Computed values

formula; space group; case; functional; remark; result
amorphous In-Ga-Zn oxide (In:Ga:Zn = 1:1:4); -; "O atom (bonded to 4 Zn; 3.29 Å from the defect) at interstitial H (charge -1; as H on metal; nearest metals Zn at 1.7 Å, In at 1.9 Å, Zn at 2.5 Å, In at 2.9 Å and Zn at 3.2 Å)"; HSE06 on r2SCAN geometries; "such values missed their lab check; a learned potential made the glass; usually not the lowest form at this charge"; quadrupole coupling C_Q of ¹⁷O -1.18 MHz
(111) surface of platinum carrying 0.9 F per nm² on the terrace; -; etch step *PtF3 + *F → PtF4(g) (the Pt is an adatom, and takes F from the terrace), 1.07 nm² slab cell; RPBE//r2SCAN+rVV10; "not checked against measurements; its electronic state is in doubt; the open-shell product is less sure"; overall barrier (largest rise from any state to a later one, desorption included) 1.31 eV
otherwise adsorbate-free Si0.5Ge0.5(001) 2×1 surface, epitaxially strained to Si (−2.0%); -; reaction Cl* + H* → HCl(g) (recombinative desorption) at the two atoms of one dimer (Ge-Cl and Ge-H), in-plane supercell area 2.36 nm²; transition-state theory on HSE06-D3(BJ)//r2SCAN+rVV10; "r2SCAN+rVV10 missed its lab check on barriers; one random arrangement of the alloy; the products lie above the transition state; the reference surface relaxed to a lower form"; "log10 of the rate constant of crossing the barrier in s⁻¹ (400 °C) 0.8; log10 of the rate constant of crossing the barrier in s⁻¹ (600 °C) 3.6; log10 of the rate constant of crossing the barrier in s⁻¹ (800 °C) 5.4; log10 of the rate constant of crossing the barrier in s⁻¹ (1000 °C) 6.7"
titanium cluster containing 6 atoms, supported on aluminum(111); -; lowest-energy structure found, unreacted with the surface; RPBE; "the same calculation in r2SCAN+rVV10 missed its lab check; a larger cell may hold a lower, longer shape; rests on an intact structure that is metastable against reacting with the surface"; "binding energy per atom against isolated adatoms (positive if bound) 1.03 eV; energy to detach one atom as an isolated adatom 1.23 eV; energy per atom relative to the bulk metal 0.82 eV; binding energy per atom against free atoms (positive if bound) 3.99 eV; energy to split into adsorbed clusters of 3 and 3 atoms 0.76 eV"
silicon dangling bond with two Si neighbors and one O neighbor, near the interface of an Al2O3/SiO2 bilayer on Si(001); -; d = 0.5 Å into Si, interface 4: lower Si(001)/SiO2; HISS; "one site in one model; the same calculation in HSE06 failed its lab check"; transition level above valence band of Si (+1/0) 0.55 eV
breaking of the Ge-Sn bond in a cluster model of GeSn, GeH2(OH)-SnH3, on reaction with HF2⁻ in the aqueous phase; -; direct mechanism with no adduct intermediate, 3 additional explicit waters, etchant concentration 1 mol/L; PBE0-D3(BJ)/SMD//B3LYP-D4; "this method missed its lab check; the change with temperature is unreliable"; log10 of the Eyring rate per bond in s⁻¹ (80 °C, 1 mol/L of etchant) -4.7
amorphous Si3N4 with 4.3 NH2 and 4.3 NH per nm²; -; "TiCl4 adsorbed on a full inhibitor layer of acetylacetone (enol) (bound by Hacac + NH2* → C5H7O2* + NH3; 3.4 per nm²), 1.16 nm² cell, gas at 10 Pa"; transition-state theory on optB88-vdW//r2SCAN+rVV10; "not checked against measurements; one patch of a glass that a learned potential made; the slab has a lower form; with estimated vibrations"; log10 of the equilibrium fractional coverage by the intact molecule, ignoring reactions (250 °C) -3.4
gallium nitride; -; As at the N position, lowest-energy configuration for each charge state; HSE06 hybrid DFT; not checked against measurements; "relaxation volume (charge 0) 17.3 Å³; slope of the formation energy with tensile biaxial strain in the (001) plane (charge 0) -317 meV/%; slope of the formation energy with tensile strain under uniaxial stress along [100] (charge 0) -108 meV/%"
indium zinc oxide (amorphous, 1 In per 3 Zn); -; Zn atom (bonded to 4 O at 1.95 to 2.01 Å), melt-quench model no. 1, without defects; r2SCAN meta-GGA; "such values missed their lab check; a learned potential made the glass"; "quadrupole coupling C_Q of ⁶⁷Zn 9.7 MHz; field-gradient asymmetry η 0.88"
gas-phase reaction BCpCl2 → BCl2 + Cp; -; -; a collision-limit estimate on r2SCAN-D4//PBE0-D3(BJ); not checked against measurements; "log10 of an upper bound on the high-pressure rate constant in s⁻¹ (200 °C) -16.6; log10 of an upper bound on the high-pressure rate constant in s⁻¹ (300 °C) -10.3; log10 of an upper bound on the high-pressure rate constant in s⁻¹ (400 °C) -5.9"
silver; Fm-3m; slip by 1/6[11-2] on the (111) plane, twinning slip on the layer neighbouring an intrinsic stacking fault; LDA on r2SCAN geometries; not checked against measurements; "unstable stacking fault energy (relaxed only along the normal, relative to the perfect crystal) 146 mJ/m²; fault energy after the whole slip (relaxed only along the normal, relative to the perfect crystal) 31.2 mJ/m²"
interstitial H in amorphous In-Ga-Zn oxide (In:Ga:Zn = 2:1:1); -; Fermi level at the conduction band minimum, against ½H2; HSE06 hybrid DFT; "a learned potential made the glass; not checked against measurements"; "standard deviation over sites of the formation energy (charge +1) 0.24 eV; standard deviation over sites of the formation energy (charge -1, counting only the hydride at -1) 0.24 eV"
gaseous RuMeCl⁻; -; anion of: chloro(methyl)ruthenium; ωB97M-V//ωB97X-D3(BJ); -; ground-state spin multiplicity 4
bare TiSi2 (C54) (001); -; reaction MoOF4 → MoF4* + O* (with further changes of bonds), in-plane cell area 1.57 nm²; rev-vdW-DF2//r2SCAN+rVV10; "r2SCAN+rVV10 missed its lab check on barriers; a higher saddle may lie on the way; a lower path may exist; its electronic state is in doubt; other bonds change too; the slab has a lower form"; "transition-state energy (relative to the separated reactants) -3.97 eV; largest barrier from a minimum on the path itself 0.12 eV"
dissociation of WH4 into WH3 and H in the gas phase; -; -; PBE0-D3(BJ)//ωB97X-D3(BJ); not checked against measurements; bond dissociation energy at 0 K 2.82 eV
MeSH adsorbed on TiN(111), with a full layer of O in the places of the next N, and H on one O in three; -; undissociated, 1.08 molecules/nm²; r2SCAN+rVV10; an idealized termination; "net Bader charge on the adsorbate 0.06 e; work function change on adsorption 0.02 eV"